{"compound": "thermal Rh ALD on a Rh(211) surface with MeCpRh(CHD) as precursor and N2H4 as co-reactant", "system": "doses: 10 Pa for 2 s then 100 Pa for 10 s, with 5 s purges, chd: 1,3-cyclohexadiene", "method": "a mean-field microkinetic model on RPBE//rev-vdW-DF2 (worse than guessing on published processes)", "remark": "this model missed its lab check; every site acts as a step edge in the model; the precursor already loosens a ligand as it lands; the model has no sink for the precursor's carbon, so any that stays limits growth; unlimited, CVD-like growth from an endless supply of gas, with solid C favoured", "net Rh growth per cycle (100 °C) [atoms/nm²]": 0.40, "net Rh growth per cycle (200 °C) [atoms/nm²]": 0.30, "net Rh growth per cycle (300 °C) [atoms/nm²]": 0.29, "net Rh growth per cycle (400 °C) [atoms/nm²]": 0.40}